Calculated properties

| Formula | Symmetry | Functional | Formation energy from the elements [eV per atom] |
|---|---|---|---|
| CsGaSe3 | No. 14 | r2SCAN+rVV10 | -0.9 |